r²SCAN run on HgTlLi2F8 (I-4m2, No. 119) finished: E above hull = 46 meV atom⁻¹, energy of cohesion = 3.19 eV atom⁻¹, theoretical density = 5.96 g/cm^3, E_form (SOC) = -2.118 eV atom⁻¹
r²SCAN run on cubic K2NiFeC6N6 finished: C 2p PDOS per atom integrated over occupied states = 2.5, centre of gravity of the occupied C 2p states with respect to the top of the valence band = -4.01 eV, N 2p PDOS per atom integrated over occupied states = 3.8, centre of gravity of the occupied N 2p states with respect to the top of the valence band = -3.97 eV
r2SCAN+rVV10 run on C13H11BrO5 (P-1, No. 2) finished: Br 4p PDOS per atom integrated over occupied states = 5.0, centre of gravity of the occupied Br 4p states with respect to the top of the valence band = -2.31 eV
r²SCAN run on Ag2CO3 (P31c, No. 159) finished: enthalpy of formation = -0.82 eV atom⁻¹ [experiment: Ag2CO3 (P21/m): formation enthalpy = -121 kcal/mol (298 K)]
r²SCAN run on Rb3In3RhO8 (R-3m) finished: electron DOS mass mde = 1.1 m₀, conduction band effective density of states Nc at room temperature = 3e+19 per cm³, CB1–CB2 separation within the CBM spin channel = 2.28 eV, opposite-spin CB edge relative to the overall CB minimum = 1.97 eV, mh = 5.0 m₀, hole density-of-states effective mass = 4.3 m₀
r²SCAN run on TaRh3Zn2 (Cmmm) finished: volume-normalised absorption cross-section of a small spherical particle in water over 400–700 nm = 9.6 μm²/μm³, volume-normalised absorption cross-section of a small spherical particle in water over 700–1350 nm = 5.0 μm²/μm³
r2SCAN+rVV10 run on Y2C electride finished: wavelength at the reflectance minimum = 480 nm, reflectance at the dip = 27 %
r2SCAN+rVV10 run on Ag2NaSbS4 (I-42m, No. 121) finished: average electron effective mass = 0.26 m₀
r2SCAN+rVV10 run on Cs3TlO3 (C2/m) finished: E above hull = 10 meV atom⁻¹, energy of cohesion = 3.17 eV atom⁻¹, theoretical density = 6.15 g/cm^3, E_form (SOC) = -1.272 eV atom⁻¹
r²SCAN run on TaNiAs2 (P-3m1) finished: imaginary dielectric function ε2 (interband only) at 0.5 eV = 20, imaginary dielectric function ε2 (interband only) at 0.75 eV = 17, imaginary dielectric function ε2 (interband only) at 1 eV = 25, imaginary dielectric function ε2 (interband only) at 1.25 eV = 32, imaginary dielectric function ε2 (interband only) at 1.5 eV = 24, imaginary dielectric function ε2 (interband only) at 2 eV = 25
r²SCAN run on Au2YGe2 (I4/mmm, No. 139) finished: Ge 4p PDOS per atom integrated over occupied states = 3.1, EF-referenced center of mass of the occupied Ge 4p partial DOS = -4.21 eV
r2SCAN+U run on TiFe3O6 (P1, No. 1) finished: C44 = 64.9 GPa, C55 = 78.4 GPa, C66 = 87.5 GPa, C14 = 12.0 GPa, C15 = 7.9 GPa, C16 = 0.1 GPa
r²SCAN run on LaBaGe2 (Cmcm, No. 63) finished: C11 = 90.7 GPa, C12 = 24.7 GPa, C13 = 35.1 GPa, C22 = 66.1 GPa, C23 = 12.2 GPa, C33 = 97.5 GPa
r²SCAN run on Sr2YScS4 (P2/m) finished: average Bader volume of Sr = 18.3 Å^3, average Bader volume of Y = 15.2 Å^3, average Bader volume of Sc = 11.8 Å^3, average Bader volume of S = 29.8 Å^3
r²SCAN run on GaNb6Ge (Pm-3, No. 200) finished: C11 = 270 GPa, C12 = 133 GPa, C44 = 48.1 GPa
r2SCAN+U run on ZnFeRhO4 (Imma) finished: electron effective mass along the a axis = 1.1 m₀
r²SCAN run on KDP-type NH6AsO4 finished: N 2p PDOS per atom integrated over occupied states = 4.2, centre of gravity of the occupied N 2p states with respect to the top of the valence band = -6.51 eV, H 1s PDOS per atom integrated over occupied states = 0.4, centre of gravity of the occupied H 1s states with respect to the top of the valence band = -6.44 eV, As 4s PDOS per atom integrated over occupied states = 0.6, centre of gravity of the occupied As 4s states with respect to the top of the valence band = -8.23 eV
r²SCAN run on Ga4Zn4Y3 (Immm, No. 71) finished: ρλ along the worst axis = 37.2 ×10⁻¹⁶ Ω m²
r²SCAN run on Y3P2S (Immm) finished: electronic DOS at the Fermi energy = 0.24 per eV per atom
r2SCAN+rVV10 run on C16H12O4Sn (P-421c, No. 114) finished: enthalpy of formation = -0.03 eV atom⁻¹
r²SCAN run on AuV12Si3 (Pmmm, No. 47) finished: electronic DOS at the Fermi energy = 1.15 per eV per atom
r²SCAN run on HgPb4F10 (R-3m, No. 166) finished: computed band gap Eg = 2.80 eV
r²SCAN run on Rh6NbSc (Fm-3m, No. 225) finished: NN Nb–Rh separation = 2.74 angstrom, NN Sc–Rh separation = 2.74 angstrom
r²SCAN run on Ru5Zr2HfB2 (P4/mbm, No. 127) finished: interband ε2 averaged over 800–2500 nm = 26